compound	space group	case	method	remark	result
InGaAl2N4 (indium gallium aluminum nitride)	C2/m	pressurized to 5 GPa	AM05	-	volume 9.5 Å³/atom
LaYCu<sub>2</sub>Se<sub>4</sub>	P-3m1	-	r2SCAN	-	mean electron effective mass 0.74 m_e
Al<sub>5</sub>Sb<sub>3</sub>Se<sub>3</sub>	Pmm2	-	PBEsol	-	transverse speed of sound in a polycrystal 2.159 km/s; elastic Debye temperature 235.7 K
BaMgPt2Al	I-4m2	-	PET-MAD-S 1.6 (machine-learned potential)	-	formation energy -0.95 eV/atom
Cu<sub>2</sub>MoBr<sub>6</sub>	R-3	-	r2SCAN+rVV10	-	lowest optical phonon at the zone centre (negative if imaginary) 45.90 cm⁻¹
Ba<sub>2</sub>MgAu	P4/mmm	-	HSE06	-	density of states within about 0.2 eV of the Fermi level 0.890 states/eV per atom; mean Fermi velocity 3.636 10⁵ m/s; shear modulus (Hill average) 11.68 GPa; Young's modulus (Hill average) 29.67 GPa; elastic constant C11 40.03 GPa; elastic constant C12 12.08 GPa
NbBSe	R-3m	-	r2SCAN+D3(BJ)-ATM	-	formation energy -0.93 eV/atom
AlB<sub>2</sub>As<sub>3</sub>	I-4m2	-	PET-OMAD-S (machine-learned potential)	-	volume 16.4 Å³/atom
BeMg<sub>3</sub>S<sub>4</sub>	I-42m	-	MACE-MPA-0 (machine-learned potential)	-	formation energy -1.29 eV/atom
BeHgGeTe<sub>4</sub>	I-4	-	r2SCAN	-	hole mass (harmonic mean over directions) 0.179 m_e
LiCuGa<sub>2</sub>Se<sub>4</sub>	I-4	-	r2SCAN	-	lowest optical phonon at the zone centre (negative if imaginary) 68.70 cm⁻¹; mean electronic relative permittivity 7.112; long-wavelength refractive index (mean over directions) 2.667
KHI<sub>2</sub>	R-3m	-	r2SCAN	-	formation energy -0.94 eV/atom
ordered Mg<sub>0.5</sub>Cd<sub>0.5</sub>O	R-3m	-	PET-OMAD-S (machine-learned potential)	-	mean lattice thermal conductivity at 300 K 7.645 W/(m K); lattice thermal conductivity across the c axis at 300 K 7.913 W/(m K); lattice thermal conductivity along the c axis at 300 K 7.108 W/(m K); mean lattice thermal conductivity at 300 K with a single isotope of each element 7.819 W/(m K)
MnCo2Ge	Fm-3m	+1.6% uniaxial strain along [111], other dimensions held	MACE-MPA-0 (machine-learned potential)	-	energy relative to the unstrained cell 3.276 meV/atom; uniaxial stress, positive in tension 5.392 GPa
VMnSi<sub>2</sub>	F-43m	-	MACE-MPA-0 (machine-learned potential)	without LO-TO splitting	highest zone-center phonon frequency 338 cm-1
Ca<sub>2</sub>HgZnS<sub>4</sub>	R3m	-	HSE06	-	calculated band gap 1.99 eV
TaSn<sub>3</sub>S<sub>5</sub>Te<sub>2</sub>Se	Pm	-	LDA	doubtful: it includes the strain energy of another functional's geometry	formation energy -0.48 eV/atom
Hf<sub>3</sub>ZrS<sub>5</sub>Te<sub>3</sub>	P3m1	-	rVV10	-	bulk modulus 33 GPa
TiTaSi<sub>3</sub>C<sub>5</sub>	P3m1	-	PBEsol	-	density of states within about 0.2 eV of the Fermi level 0.411 states/eV per atom; shear modulus (Hill average) 87.93 GPa; Young's modulus (Hill average) 230.2 GPa; elastic constant C11 372.6 GPa; elastic constant C12 120.3 GPa; elastic constant C13 114.0 GPa
SrTaNO<sub>2</sub>	I4cm	-	r2SCAN	-	hole mass (harmonic mean over directions) 0.504 m_e; highest zone-centre vibration of the computed cell 935.1 cm⁻¹
BaZnGa<sub>2</sub>Si	I-4m2	-	SevenNet-0 (machine-learned potential)	-	elastic constant C44 9.15 GPa; Poisson's ratio (Hill average) 0.406; longitudinal speed of sound in a polycrystal 3.276 km/s; transverse speed of sound in a polycrystal 1.306 km/s; elastic Debye temperature 156.3 K
InGaSSe	P6<sub>3</sub>mc	+1.5% shear strain between [1-100] and [0001]	HSE06+D3	-	calculated band gap 1.66 eV
KCa<sub>2</sub>InCl<sub>6</sub>	R3	on the lattice of KCa2InBr6	PBEsol	without LO-TO splitting	highest zone-center phonon frequency 220 cm-1
Cu<sub>3</sub>In<sub>4</sub>	R-3m	-	r2SCAN	-	density 8.315 g/cm³; mean distance to the nearest neighbour 2.722 Å; lattice constant a 4.516 Å; lattice constant c 22.05 Å; mean distance from the Cu site to its first shell of neighbours 2.911 Å
NaBiSSe	R3m	-	M06-2X	-	calculated smallest direct gap 4.550 eV
Rb<sub>2</sub>PtSe<sub>2</sub>	Immm	on the lattice of Rb2PtS2	r2SCAN	-	static dielectric constant 7.6
Ga3Al5As4Sb4	R3m	-	r2SCAN-L	doubtful: it includes the strain energy of another functional's geometry	formation energy -0.34 eV/atom
Rb2K2SeS	Pmn21	-	HSE06	-	volume 34.7 Å³/atom
MoVTe4	P-6m2	-	optB86b-vdW	-	largest spin moment on one atom 0.867 μB
SnZrI<sub>5</sub>Cl	P1	-	HSE06	-	longitudinal speed of sound in a polycrystal 1.968 km/s; transverse speed of sound in a polycrystal 1.164 km/s; elastic Debye temperature 111.3 K
MoGa<sub>2</sub>Al	I4/mmm	-	LDA	-	calculated band gap 0.00 eV
KAgC2	P4/mmm	-2.25% biaxial strain in the (110) plane	HISS	-	calculated smallest direct gap 3.883 eV; energy relative to the unstrained cell 13.46 meV/atom; mean in-plane stress, positive in tension -4.182 GPa